Task: estimate the r2SCAN+rVV10 result for a slab model of the tetragonal HfO2 (112) surface (P42/nmc, free-standing, 3 cation layers) (clean slab with symmetry constraints, indexed to a 3.6 × 3.6 × 5.2 Å bulk cell) (remark: not checked against measurements; keeps its phase only while its symmetry is held).
Answer: surface stress along the cell's 5.04 Å edge (positive if tensile) -3.54 N/m, surface stress perpendicular to the cell's 5.04 Å edge (positive if tensile) 4.63 N/m and magnitude of the shear surface stress along the cell's 5.04 Å edge 0.01 N/m